amorphous Ga2O3, O atom (neighbours Ga at 1.85 Å (which has 4 O), Ga at 1.89 Å (5 O), Ga at 1.91 Å (3 O); 3.06 Å from the defect) at an O vacancy (charge +1; the missing O was bonded to 3 Ga; nearest metals Ga at 1.8 Å, Ga at 2.1 Å, Ga at 3.0 Å, Ga at 3.2 Å and Ga at 3.3 Å) by r2SCAN (remark: a learned potential made the glass; this form is never the stable one in HSE06) => net s spin on the atom (in its PAW sphere) 0.007 electrons, net p spin on the atom (in its PAW sphere) 0.068 electrons